Calculated properties

When ordered Ge2.5Si0.5N4 (I-4, #82) (biaxially strained by -4.5% in the (100) plane, cell otherwise fixed) is calculated with DFT (PBEsol), the strain-induced change in total energy is 63.74 meV/atom and the mean biaxial stress (tension positive) is -21.29 GPa.

We ran r2SCAN+D3(BJ) on alpha-SnO (P4/nmm) (+2% biaxial strain in the (001) plane, other dimensions held) (remark: doubtful) and found that its strain-induced change in total energy is 7.681 meV/atom.